We ran transition-state theory on optB88-vdW//r2SCAN+rVV10 on the reaction MoO2Cl2 → MoO2Cl* + Cl* at a full inhibitor layer of acetic acid (bound by AcOH → C2H3O2* + ½ H2; 7.2 per nm²) on clean Pt(111) (A = 1.67 nm², P = 10 Pa) (remark: not checked against measurements; an inhibitor lifts off the surface, over an unknown barrier; from a constrained structure, not a true saddle; includes a rearrangement of the surface; the inhibitors move aside, over an unknown barrier; the top may be a constrained point on the way into the layer; with estimated vibrations) and found that its activation energy for reaction out of the adsorbed state from the Arrhenius equation at 400 °C is 1.32 eV, its log10 k_fwd (k_fwd in s⁻¹, adsorbed reactant) at 400 °C is 2.7, its log10(k_rev/s⁻¹) at 400 °C is 3.0 and its log10(r_fwd / s⁻¹) per site at 400 °C, reverse reaction neglected is -5.9.
When the reaction Co(CO)3(NO) → O* + C3CoNO3* on bare TiN(100) slab (A = 1.16 nm², P = 10 Pa) is calculated with transition-state theory on optB88-vdW//r2SCAN+rVV10 (remark: r2SCAN+rVV10 missed its lab check on sticking probabilities; its electronic state is in doubt; other bonds change too; the adsorbed molecule has a nearly broken bond), the activation energy for reaction out of the adsorbed state from the Arrhenius equation at 250 °C is 0.56 eV and the log10 k_fwd (k_fwd in s⁻¹, adsorbed reactant) at 250 °C is 8.6.